HSEsol predicts that the (111) cubic EuPd<sub>3</sub> surface in Pm-3m, #221 (film thickness 9.5 Å) has a magnetic moment per atom of 1.66 μ_B/atom. GW (G0W0@HSE06) gives orthorhombic KSrCaBiO<sub>5</sub> in Imm2, #44 a calculated band-gap energy of 3.83 eV. TASK predicts that beta-Ga2O3 in C2/m has a calculated largest gap near E<sub>F</sub> of 4.120 eV and a calculated energy separation between the highest filled and lowest empty states of 4.120 eV. Experiment gives Ga2O3 (C2/m) a band gap of 4.9 eV (bulk). PET-OMat-S (machine-learned potential) predicts that a neutral H interstitial in tetragonal CsCd<sub>4</sub>P<sub>3</sub> in P4/mmm, #123 (32 atoms per supercell, pure elements as reference) has a defect formation energy of 0.37 eV. r²SCAN+SOC predicts that the (110) monoclinic LaZnAl surface in C2/m, #12 (film thickness 7.9 Å) has a D(E) averaged from about 0.2 eV below to about 0.2 eV above E<sub>F</sub> of 0.743 states/eV per atom. DFT (r2SCAN) predicts that monoclinic SrMg<sub>3</sub>C<sub>8</sub> in Cm, #8 (remark: doubtful) has a directionally averaged hole effective mass (harmonic mean) of 4.857 mₑ. r²SCAN+SOC gives a Sb-for-Bi substitution (6-fold site) in monoclinic Li<sub>4</sub>Ba<sub>3</sub>Bi<sub>4</sub> in C2/m, #12 (on 1 of 12 sublattice sites) (remark: doubtful: it includes the strain energy of another functional's geometry) a substitution energy E<sub>sub</sub> of -0.38 eV. MS1 predicts that the (101) surface of Nb8Au in I4/mmm (6.4 Å film) has a D(E) averaged from about 0.2 eV below to about 0.2 eV above E<sub>F</sub> of 1.064 states/eV per atom. r²SCAN-L gives Sn substituting for Nb (12-fold site) in Nb5Te4 in I4/m (1 in 15) (remark: doubtful: it includes the strain energy of another functional's geometry) a substitution energy E<sub>sub</sub> of 0.99 eV. DFT (r2SCAN) gives the (110) tetragonal TiPt<sub>2</sub>Cu surface in P4/mmm, #123 (film thickness 4.6 Å) an E<sub>surf</sub> of 1.55 J m⁻². DFT (PBEsol) predicts that a neutral Pt-on-Hf antisite defect (site 2 of 2) in hexagonal Hf<sub>2</sub>Pt<sub>3</sub>Ni<sub>3</sub> in P6<sub>3</sub>/mmc, #194 (48 atoms per supercell, pure elements as reference) has a defect formation energy of 3.94 eV. HSE12s gives the (110) monoclinic Ba<sub>4</sub>PtAg<sub>2</sub> surface in C2/m, #12 (film thickness 4.5 Å) (remark: doubtful: it includes the strain energy of another functional's geometry) an E<sub>surf</sub> of 0.50 J m⁻². DFT (r2SCAN) predicts that the (100) tetragonal TaRuCo<sub>2</sub> surface in I4/mmm, #139 (film thickness 5.5 Å) has an E<sub>surf</sub> of 3.24 J m⁻². DFT (PBEsol) predicts that tetragonal BaAu<sub>3</sub>Si in P4/nmm, #129 has a formation enthalpy of -0.56 eV/atom. DFT (r2SCAN) gives tetragonal ZrVMoGa<sub>4</sub> in I-4m2, #119 a calculated band-gap energy of 0.00 eV. hybrid DFT (HSE06) predicts that HfPd5Zn in P4/mmm has a D(E) averaged from about 0.4 eV below to about 0.4 eV above E<sub>F</sub> of 0.295 states/eV per atom. DFT (PBEsol) predicts that a neutral vacant Cr site (site 1 of 3) in trigonal Ti<sub>3</sub>Cr<sub>3</sub>CN<sub>5</sub> in P3m1, #156 (48 atoms per supercell, pure elements as reference) (remark: not the ground state; doubtful) has a defect formation energy of 1.52 eV. DFT (PBEsol) gives Si substituting for B in Be2BO3F in R-3c (1 in 6) (remark: doubtful) a calculated largest gap near E<sub>F</sub> of 2.562 eV. r²SCAN+rVV10 predicts that triclinic MoPt<sub>2</sub>SeS<sub>4</sub>Te in P1, #1 has a ΔH<sub>mix</sub> relative to MoPt<sub>2</sub>Se<sub>5</sub>Te (Cm) and MoPt<sub>2</sub>S<sub>5</sub>Te (Cm) of -4.117 meV atom⁻¹. AM05 gives tetragonal Mg<sub>4</sub>Pd<sub>5</sub>Au in P4/mmm, #123 a D(E) averaged from about 0.2 eV below to about 0.2 eV above E<sub>F</sub> of 0.290 states/eV per atom. mBEEF predicts that orthorhombic ordered Mg<sub>0.5</sub>Hg<sub>0.5</sub>Se in Pmn2<sub>1</sub>, #31 has a formation enthalpy of -0.80 eV/atom. DFT (PBEsol) gives rhombohedral NaCa<sub>3</sub>Ta<sub>4</sub>N<sub>8</sub> in R-3m, #166 a cell volume per atom of 11.8 A^3/atom. PET-MAD-S 1.6 (machine-learned potential) predicts that rhombohedral PbSnPo<sub>2</sub> in R-3m, #166 has a polycrystalline shear modulus in the Voigt-Reuss-Hill approximation of 11.42 GPa, a Hill-averaged Young's modulus of 31.22 GPa, an elastic stiffness c11 of 55.93 GPa, an elastic stiffness c12 of 22.72 GPa, an elastic stiffness c13 of 37.71 GPa and an elastic stiffness c33 of 42.32 GPa. DFT (PBEsol) gives Pb substituting for Nb in InNbO4 in P2/c (1 in 4) a calculated largest gap near E<sub>F</sub> of 2.396 eV and a calculated energy separation between the highest filled and lowest empty states of 0.000 eV.